Calculated properties

| compound | symmetry | theory | calculated smallest direct gap [eV] | calculated band-gap energy (incl. SOC) [eV] | calculated E_g^dir (with SOC) [eV] |
|---|---|---|---|---|---|
| Li₂BaP₄ | Fddd | DFT-HSE06 | 0.85 | 0.37 | 0.85 |